{"formula": "CuMg2AlS4", "sg": "I-42m", "case": "temperature: 300", "xc": "DFT-HSE06", "maximum directional lattice thermal conductivity κ_lat at T = 300 K (BTE with HSE06 force constants) [W/(m K)]": 5.57, "directionally averaged lattice thermal conductivity κ_L of the isotopically pure crystal at 300 K from the HSE06 phonon BTE [W/(m K)]": 5.28, "relative contribution of four-phonon processes to the scattering of heat-carrying modes at 300 K, from the Boltzmann transport equation with HSE06 [%]": 14.8, "Λ at κ_cum/κ_L = 0.5 (HSE06 phonon BTE, 300 K) [nm]": 96.4, "aa component of the lattice thermal conductivity tensor at 300 K (phonon Boltzmann equation, DFT-HSE06) [W/(m K)]": 5.06, "κ_lat along the b axis at 300 K from the phonon Boltzmann equation in HSE06 [W/(m K)]": 5.06}